DFT results

We ran r²SCAN + a wind-force scattering model on the exchange of a solute Ni atom with a neighboring Rh vacancy in Rh (rhodium) (Fm3̄m) (2.69 Å hop along (0, 0.5, 0.5) in fractional coordinates) (remark: this method missed its lab check; not relaxed in its magnetic state; the calculated sign isn't robust; its sign is often wrong in transition metals) and found that its electron-wind coefficient K, the wind's effective charge times the resistivity (negative if pushed along the electron flow) (current along the jump) is -13 μΩ cm.

When an O atom (neighbours Zn at 1.89 Å (which has 3 O), In at 2.04 Å (6 O), In at 2.13 Å (5 O); 3.41 Å from the defect) at an O vacancy holding one H (charge 0; as H on metal; the missing O was bonded to 1 In, 1 Ga and 1 Zn; nearest metals In at 1.9 Å, Zn at 2.0 Å, Ga at 2.3 Å, In at 2.8 Å and In at 3.5 Å) in InGaZnO₄ (amorphous) is calculated with DFT (r2SCAN) (remark: a learned potential made the glass; it may ionize in a larger cell; this form is never the stable one in HSE06), the net s spin on the atom (in its PAW sphere) is 0.007 electrons and the net p spin on the atom (in its PAW sphere) is 0.038 electrons.

When a pair made of a N-site vacancy and N-site O in GaN (gallium nitride) (in the lowest-energy configuration along its migration path) is calculated with DFT (r2SCAN) (remark: the pair may not be bound; a rival form or path lies close; not checked against measurements), the relaxation volume (charge +2, Fermi level at the valence band top) is 0.2 Å³ and the relaxation volume (charge +2, Fermi level at the conduction band bottom) is 11.7 Å³.

When one impact of a neutral 25 eV He atom on bare W(100) surface (incident along the normal, on a line that passes 0.81 Å from W at the top and 1.67 Å from W 1.5 Å below the top, slab at 0 K) is calculated with r²SCAN molecular dynamics (remark: one trajectory, not a mean), the kinetic energy of the atoms that stay (at the run's end, after 175 fs) is 2.50 eV, the gain in potential energy (at the run's end, after 175 fs) is 4.74 eV and the energy carried off by the damping that stands for the surrounding solid (at the run's end, after 175 fs) is 0.97 eV.

When the gas-phase DI process e⁻ + PtO(OH) → 2e⁻ + PtO⁺ + OH is calculated with PBE0-D3(BJ)//ωB97X-D3(BJ) (remark: not checked against measurements), the thermochemical threshold energy at 0 K is 13.14 eV.

We ran r²SCAN-D4//PBE0-D3(BJ) on the gas-phase reaction Si(CH3)3(N(C(CH3)(NCH(CH3)2))(CH(CH3)2)) → CH3CH(CH3)NC(CH3)NC(CH3)CH3 + SiH(CH3)3 (remark: the same calculation in ωB97M-V missed its lab check on main-group barriers) and found that its activation enthalpy at 298 K (one step) is 207.9 kJ/mol.

We ran hybrid DFT (HSE06) on intralayer Si interstitial in free-standing monolayer 2H-MoS₂ (remark: the same atoms are lower as another defect; not checked against measurements) and found that its binding energy of the free neutral atom to the sheet (positive if bound) is 0.37 eV.

When interstitial S in Al3Sc (Pm-3m) (under 1 bar of S2, if no compound forms) is calculated with RPBE on rescaled r²SCAN geometries (remark: not checked against measurements), the log10 of the solubility in S atoms per host atom (100 °C) is -26.4, the log10 of the solubility in S atoms per host atom (400 °C) is -16.4 and the log10 of the solubility in S atoms per host atom (800 °C) is -11.8.

When Cu substituting for Ru at the Σ3 (111)[11̄0] symmetric tilt grain boundary in CsCl-type RuAl (with 3.24 solute atoms per square nanometre) is calculated with PBEsol + Landauer transport (remark: the same calculation in r2SCAN missed its lab check on pure metals' clean boundaries; the solute hardly binds there; the solute's site lies off the boundary plane; the functionals differ widely on the added resistance; may not be converged), the specific resistance added to the clean boundary's is 0.080 fΩ m², the specific resistance is 1.57 fΩ m², the mean electron reflection probability is 68.6 % and the Landauer conductance per area is 0.4356 ×10¹⁵ S/m².

We ran transition-state theory on r²SCAN+rVV10 on the reaction GeCl4 → GeCl3* + Cl* (opening one of the surface's Si-Si bonds) on 2×1-reconstructed Si(100) with both atoms of each dimer terminated by one Cl apiece (A = 1.18 nm², P = 10 Pa) (remark: this method missed its lab check on sticking probabilities; a higher saddle may lie on the way; its electronic state is in doubt; the saddle covers only part of the step) and found that its Arrhenius activation energy of the reaction from the adsorbed state (250 °C) is 2.18 eV, its log10 of the prefactor of the reaction from the adsorbed state in s⁻¹ (250 °C) is 12.2, its log10 of the rate constant of the reaction from the adsorbed state in s⁻¹ (250 °C) is -8.7, its log10 of the reverse rate constant in s⁻¹ (250 °C) is 6.9 and its log10 of the forward rate per site in s⁻¹, ignoring the reverse reaction (250 °C) is -18.6.

We ran ωB97M-V/SMD//B3LYP-D4 with 12 explicit outer waters on aqueous [CeF7]³⁻ (capped octahedral, singlet) and found that its total intrinsic atomic orbital charge on the outer waters is -0.68 e.

We ran ωB97X-D3(BJ) on the homogeneous gas-phase protolytic reaction between TiI₄ and HCl producing TiClI₃ and HI and found that its activation entropy at 298 K and 1 bar (from separated reactants, singlet path) is -117.8 J/(mol K) and its zero-point contribution to the activation enthalpy (from separated reactants, singlet path) is -5.5 kJ/mol.

We ran r²SCAN ΔSCF on a pair made of N at an interstitial site and Si-site P in 4H-silicon carbide (P6₃mc) (4H polytype, charge 0, on the Si site with 4 C at 1.89 to 1.90 Å, atom: C with 1 N at 1.42 Å and 3 Si at 1.84 to 1.85 Å, 1.4 Å from the defect) (remark: such values missed their lab check) and found that its core-level C 1s binding-energy shift (relative to the same site in the perfect crystal) is 0.35 eV, its core-level C 1s binding-energy shift (relative to the mean over C's sites in the perfect crystal) is 0.37 eV, its initial-state part of the C 1s shift (relative to the same site in the perfect crystal) is 0.20 eV and its final-state (screening) part of the C 1s shift (relative to the same site in the perfect crystal) is 0.15 eV.

When cadmium-doped wurtzite ZnO (16.7% of cation sites) (stress-free, Zn₄₀Cd₈O₄₈ SQS supercell, one configuration) is calculated with hybrid DFT (HSE06) (remark: not checked against measurements), the electromechanical coupling kt² is 8.2 %.

We ran DFT (r2SCAN) on an O atom (bonded to 1 In and 2 Ga; 3.84 Å from the defect) at interstitial H (charge -1; as a hydroxyl; nearest metals Ga at 2.5 Å, Ga at 2.6 Å, Zn at 2.7 Å, Zn at 2.7 Å and Zn at 3.0 Å) in amorphous 2:1:2 indium-gallium-zinc oxide (remark: not checked against measurements; a learned potential made the glass; it may ionize in a larger cell; metals trap two of the electrons, and in HSE06 such forms are almost never as stable as charge +1; includes a lasting rearrangement of the glass; without the cell's charged background, about 0.2 eV higher per unit of positive charge; with the core hole its sign may differ) and found that its initial-state O 1s binding-energy shift (relative to its element's mean in the defect-free film) is 0.20 eV and its initial-state O 1s binding-energy shift (relative to the same atom without the defect) is 0.18 eV.

We ran LAK on interstitial H in a stack of amorphous Ta2O5 between TiN(001) electrodes with 5.2 more O per nm² (10.4 Å from the electrode's outer plane at interface 2, in the amorphous Ta2O5, 8.6×10¹³ per cm²) (remark: one site in one model) and found that its charge state at the electrode's Fermi level is 1 e, its number of Bader electrons that the electrode gains from the defect is 0.29 and its Bader charge of the H atom is 0.61 e.

When the reaction O-TaCl4* + Si2H6 → O-TaHCl3* + SiH2(SiH3)Cl (ligand swap with a co-reactant; following O-H* + TaCl5 → O-TaCl4* + HCl; the grafted Ta is bonded to one O and one OH of the surface) on α-cristobalite SiO₂(101) terminated by 4.9 non-geminal single silanol groups per nm² (slab model with a 1.63 nm² lateral cell) is calculated with transition-state theory on ωB97M-V//r²SCAN+rVV10 (remark: not checked against measurements), the log10 of the rate constant of crossing the barrier in s⁻¹ (from the adsorbed state, 300 °C) is 2.0 and the log10 of the rate constant of crossing the barrier in s⁻¹ (from the adsorbed state, 400 °C) is 3.5.

We ran r²SCAN+rVV10 on a free-standing ZrO₂ slab (parent phase: non-polar orthorhombic Pbcn, orientation: (111), cation layers: 8) (5.0 x 5.6 x 5.2 Å reference cell for hkl, uncovered surfaces) (remark: not checked against measurements; the Pbcn crystal isn't quite a minimum; it may have no barrier to the lower form; only metastable; the k-mesh can miss a band edge) and found that its electron affinity (from the bulk band edge, mean of both faces) is 2.44 eV.

We ran r²SCAN with semicore states on an In atom (bonded to 6 O at 2.08 to 2.41 Å) in amorphous In-Ga-Zn oxide (In:Ga:Zn = 2:1:1) (defect-free, quenched sample 2) (remark: such values missed their lab check, which had only other elements; a learned potential made the glass) and found that its quadrupole coupling C_Q of ¹¹⁵In is -264 MHz.

When Te-site Se at the (111) ISF in ZnTe (zinc telluride) (F4̄3m) (q = 0) is calculated with HSE06 on r²SCAN geometries (remark: not checked against measurements), the segregation energy (on the site nearest the fault plane, negative if bound) is 0.009 eV and the segregation energy (on the lowest site near the fault, negative if bound) is 0.004 eV.

When F-doped α-PbO₂-type TiO₂ (4 F_O + 1 V_Ti per 16 f.u.) (minimum-energy configuration among those examined, symmetry C2, at zero applied stress) is calculated with r²SCAN+rVV10 (remark: not checked against measurements; the α-PbO2-type cell's phonons weren't tested), the mean bond length of Ti is 1.934 Å and the effective coordination number of Ti is 5.5.

When boron-doped wurtzite Al₀.₆₇Sc₀.₃₃N (16.7% of cation sites) ((0001) film, ε_xx = ε_yy = -3%, single SQS cell (Al₂₄Sc₁₆B₈N₄₈), single ferroelectric domain) is calculated with r²SCAN+rVV10, the clamped-ion piezoelectric constant e33 is -0.60 C/m², the internal-strain part of the piezoelectric constant e33 is 1.96 C/m² and the clamped-ion elastic constant C33 is 419 GPa.

We ran ωB97M-V//ωB97X-D3(BJ) on the gas-phase ion-pair formation e⁻ + SiF4(NHMe2) → SiF3(NHMe2)⁺ + F⁻ + e⁻ (remark: not checked against measurements) and found that its thermochemical threshold energy at 0 K is 8.47 eV.

When Mg on C's site in C (Fd-3m) (in its lowest form at each charge) is calculated with DD-r²SCAN, the relaxation volume (charge 0) is 10.6 Å³, the slope of the formation energy with tensile biaxial strain in the (001) plane (charge 0, minimum over orientations) is -595 meV/%, the slope of the formation energy with tensile biaxial strain in the (001) plane (charge 0, maximum over orientations) is -536 meV/%, the slope of the formation energy with tensile strain under uniaxial stress along [110] (charge 0, minimum over orientations) is -324 meV/% and the slope of the formation energy with tensile strain under uniaxial stress along [110] (charge 0, maximum over orientations) is -265 meV/%.